Computed values

With r2SCAN-D4//PBE0-D3(BJ), we obtain for the gas-phase reaction Ir(acnac)3 → Ir(acnac)2 + acnac (acnac: 4-methylamino-3-penten-2-onato) (remark: not checked against measurements) a DH_298 (bond dissociation enthalpy) of 304.5 kJ mol⁻¹.
With transition-state theory on HSE06-D3(BJ)//r2SCAN+rVV10, we obtain for HfCl4 adsorbed on a full inhibitor layer of bis(dimethylamino)dimethylsilane (bound by SiMe2(NMe2)2 + H* → SiC4H12N* + C2H7N; 2.1 per nm²) on amorphous SiO2 with 4.1 OH per nm² (1.45 nm² cell) (remark: not checked against measurements; one patch of a glass that a learned potential made; the slab has a lower form; with estimated vibrations) an Arrhenius desorption activation energy of the intact molecule at 250 °C of 1.07 eV, a log10 k_des (k_des in s⁻¹) for desorption of the intact molecule at 150 °C of 5.2, a log10 k_des (k_des in s⁻¹) for desorption of the intact molecule at 250 °C of 7.7 and a log10 k_des (k_des in s⁻¹) for desorption of the intact molecule at 350 °C of 9.3.
With r2SCAN ΔSCF on r2SCAN+rVV10 geometries, we obtain for a C atom (bonded to H, 2 C and Zr; one of 5 alike) of intact adsorbed ZrCp(NMe2)3 on clean Si-Co-Si trilayer-terminated CoSi2(111) (coverage = 0.91/nm2) (remark: its lab check passed, but had no case like this; the hole is probably overscreened in this small cell; a charge-transfer final state, so the main line may lie higher) a C 1s core-level binding energy (CLBE, Fermi-level reference, aligned to one measured peak) of 285.03 eV.
Calculations on the etch step (*N)3Si(NH2) + HF(g) + HF(g) → (*N)2SiF(NH2) + *NH + HF(g) (HF breaking the Si-N back bond, with a second HF as the proton's relay) on amorphous Si3N4 with 4.3 NH2 and 4.3 NH per nm² (reactant-state bonds at one Si centre: r(Si–N) = 1.73/1.73/1.79/1.79 Å, cell area = 1.16 nm²) with r2SCAN+rVV10 (remark: one patch of a glass that a learned potential made; one site of one small amorphous model; the surface is metastable, as it has a lower form) yield a ZPE correction to ΔE_coads of both molecules before reaction of 0.17 eV.
Calculations on a regular O atom near the interface of amorphous HfO2 on amorphous InGa3Zn2O8 (1.4 Å into the amorphous InGa3Zn2O8 from interface 1, total charge +1, reaction: O-H → H on another O, sought towards the channel's middle) with HSE (remark: one path at one site in one model; the products have a lower arrangement; not checked against measurements) yield an energy of the transition state relative to the final state of 0.18 eV and an EFS − EIS of -0.05 eV.
With HSE, we obtain for the antimony–vacancy pair in Ge (total spin moment of 2 μB in the -1 charge state and 1 μB in the -2 charge state) (remark: the spin is unsure; depends on the cell's size; such energies were too low in their lab check) a vertical emission energy for radiative electron capture at charge state -1 of 0.36 eV, a vertical photoionization energy for electron emission from charge state -2 of 0.48 eV, a vertical luminescence energy for valence-band hole capture, initial defect charge -2 of 0.31 eV and an optical ionization energy (vertical) for hole detrapping from charge -1 of 0.43 eV.
With r2SCAN on r2SCAN+rVV10 geometries, we obtain for a freestanding HfO2 membrane with (011) faces and 8 cation layers, derived from the monoclinic P21/c polymorph (H2O coverage of 2 per 37 Å² on each side) (remark: the same calculation in r2SCAN+rVV10 missed its lab check) a surface energy γ (mean of both faces, relative to the crystal and free H2O at 0 K) of 0.15 J/m² and an adsorption energy per H2O relative to the bare film (negative if favorable) of -1.860 eV.
With ωB97M-V//ωB97X-D3(BJ), we obtain for the gas-phase dissociative ionization e⁻ + AlOF → AlF + O⁺ + 2 e⁻ (remark: not checked against measurements) a 0 K thermochemical limit for the reaction of 17.76 eV.
With PBEsol + a Boltzmann size-effect model, we obtain for B19 MoRh ((110) surface orientation, in-plane transport direction orthogonal to [001], no grain boundaries, purely diffuse surface scattering) (remark: not checked against measurements; its bulk resistivity comes from a calculation that missed its lab check; the lattice has imaginary phonons at 295 K in one or more functionals) a resistivity of a 5 nm wide square wire at 295 K of 23.5 μΩ-cm, a resistivity of a 10 nm wide square wire at 295 K of 17.1 μΩ-cm and a resistivity of a 20 nm wide square wire at 295 K of 13.9 μΩ-cm.
Calculations on a single Ru adatom on monolayer MoS2 under 1.5% of biaxial tension with r2SCAN+rVV10 yield a shortest distance to an S atom at the most stable adsorption site of 2.25 Å, an adsorption height at the most stable site, measured from the clean surface's topmost atom of 1.19 Å, a net Bader charge at the lowest-energy adsorption site of 0.43 e and an adatom spin moment magnitude (Hirshfeld) at the preferred adsorption site of 1.32 μ_B.
With optB88-vdW//rev-vdW-DF2, we obtain for CHCHCCHCH(ads) → CHCHC(ads) + C2H2(ads) on δ-Ni2Si(100) with Ni termination, axes b < a < c (remark: the same calculation in rev-vdW-DF2 missed its lab check) an intrinsic activation energy of the surface step, from the adsorbed reactant of 1.46 eV.
With a collision-limit estimate on PBE0-D3(BJ), we obtain for the gas-phase reaction PH2Br → PH2 + Br (remark: not checked against measurements) a log10 of an upper bound on the high-pressure rate constant in s⁻¹ at 200 °C of -13.5, a log10 of an upper bound on the high-pressure rate constant in s⁻¹ at 300 °C of -8.3 and a log10 of an upper bound on the high-pressure rate constant in s⁻¹ at 400 °C of -4.7.